Simulation summary

PtNi2CuAl2(110) slab (P4mm), 6.2-Å-thick slab by DFT-PBEsol -> electron work function 4.98 eV
Zn8CdSe9 (P1), far configuration by DFT-r2SCAN -> energy of the pair relative to the two isolated defects -0.014 eV
Pb5Sn2Se7(010) slab (C2/m), 13.4-Å-thick slab by DFT-HSE06 -> EA 3.42 eV
LaCrAs2 (R-3m) by r²SCAN+rVV10 -> volume per atom 21.9 Å3/atom
Ir2Si(100) slab (Pnma), 7.9-Å-thick slab by DFT-PBEsol -> electron work function 5.06 eV
WFe2Ni(100) slab (I-4m2), 7.2-Å-thick slab by DFT-PBEsol -> DOS within ~0.2 eV of E_F 1.183 states/eV per atom, spin polarisation in the vicinity of the Fermi level -22.63 %, maximum atom-resolved spin moment 2.624 Bohr magnetons
BeZnSi2As4 (I-4), indium incorporated on the zinc sublattice, 1-in-4 replacement by DFT-HSE06 (remark: doubtful: it includes the strain energy of another functional's geometry) -> substitution energy 1.57 eV
Mg2CrFeAl2O8 (Imm2) by optB88-vdW (remark: not the ground state) -> DOS within ~0.4 eV of E_F 0.356 states/eV per atom, spin polarisation in the vicinity of the Fermi level -5.51 %, maximum atom-resolved spin moment 3.799 Bohr magnetons
Ba2NiO4 (I4/mmm), neutral barium self-interstitial, cell size N_atoms = 35 by r²SCAN+rVV10 -> DOS within ~0.4 eV of E_F 0.432 states/eV per atom
Ge3Si (Pmc21), (010) surface, 13.7 Å film, hydrogen-capped by DFT-PBEsol -> EA 3.72 eV
ordered Mg4.5Cd0.5Au3 (P-6), near configuration by DFT-PBEsol -> DOS within ~0.4 eV of E_F 0.325 states/eV per atom, energy of the pair relative to the two isolated defects 0.089 eV
CoPt4Ni(110) slab (P4/mmm), 3.8-Å-thick slab by DFT-r2SCAN -> surface energy 2.26 J/m²